Relaxed structures from a DFT study of the reaction CH3CH2OH* → CH2CH2OH* + H* on Mo(110) precovered with 10.7 O per nm²

They can include metastable forms and reference structures, such as a clean host or a free molecule. Learned potentials proposed many of the starting structures, and made any amorphous part.

A slab (Mo64O12), relaxed in rev-vdW-DF2 with the first 32 atoms held:
76
Lattice="10.9074 0 0 -3.6358 10.2836 0 0 0 25" pbc="T T F"
Mo 0 0 6
Mo 2.727 0 6
Mo 5.454 0 6
Mo 8.181 0 6
Mo -0.909 2.571 6
Mo 1.818 2.571 6
Mo 4.545 2.571 6
Mo 7.272 2.571 6
Mo -1.818 5.142 6
Mo 0.909 5.142 6
Mo 3.636 5.142 6
Mo 6.363 5.142 6
Mo -2.727 7.713 6
Mo 0 7.713 6
Mo 2.727 7.713 6
Mo 5.454 7.713 6
Mo 0.909 1.285 8.226
Mo 3.636 1.285 8.226
Mo 6.363 1.285 8.226
Mo 9.089 1.285 8.226
Mo 0 3.856 8.226
Mo 2.727 3.856 8.226
Mo 5.454 3.856 8.226
Mo 8.181 3.856 8.226
Mo -0.909 6.427 8.226
Mo 1.818 6.427 8.226
Mo 4.545 6.427 8.226
Mo 7.272 6.427 8.226
Mo -1.818 8.998 8.226
Mo 0.909 8.998 8.226
Mo 3.636 8.998 8.226
Mo 6.363 8.998 8.226
Mo 5.426 0.009 10.449
Mo 0.909 5.149 10.448
Mo -0.028 7.747 10.429
Mo 2.725 7.704 10.446
Mo 2.701 0.015 10.458
Mo 8.162 0.005 10.464
Mo 10.905 0 10.477
Mo 1.82 2.567 10.471
Mo 4.497 2.595 10.473
Mo 7.239 2.592 10.495
Mo 9.983 2.575 10.481
Mo 3.608 5.153 10.47
Mo 6.325 5.179 10.488
Mo 9.077 5.163 10.481
Mo 5.436 7.719 10.484
Mo 8.167 7.732 10.479
Mo 6.311 1.407 12.649
Mo -0.077 3.818 12.64
Mo 1.721 6.493 12.555
Mo 0.927 9 12.573
Mo 3.581 9.157 12.628
Mo 0.843 1.259 12.72
Mo 3.621 1.289 12.724
Mo 9.032 1.349 12.741
Mo 8.049 3.921 12.734
Mo 5.343 4.002 12.705
Mo -0.943 6.365 12.67
Mo 7.178 6.501 12.719
Mo 6.318 9.097 12.721
Mo 2.539 3.854 12.793
Mo 4.452 6.572 12.801
Mo -1.808 8.952 12.75
O 4.992 2.342 13.843
O 3.045 5.532 13.818
O -0.449 2.247 13.897
O 2.267 2.246 13.902
O 7.676 2.263 13.897
O -1.353 4.751 13.859
O 6.726 4.864 13.91
O -2.22 7.301 13.887
O 5.822 7.447 13.909
O -3.141 9.904 13.922
O -0.307 9.873 13.853
O 4.917 9.985 13.888
